{"formula": "reaction Ti(N(CH3)2)2(NH2)Cl* → Ti(N(CH3)2)2(NH)Cl* + H* on N/Ti-terminated TiN(100)", "xc": "harmonic transition-state theory on RPBE//rev-vdW-DF2", "base-10 logarithm of the forward reaction rate constant in s⁻¹ at 200 °C": 1.3, "base-10 logarithm of the forward reaction rate constant in s⁻¹ at 300 °C": 3.3, "base-10 logarithm of the forward reaction rate constant in s⁻¹ at 400 °C": 4.8, "log10 of the reverse rate coefficient in s⁻¹ per surface site at 300 °C, for unit coverages of the reacting species": 5.4}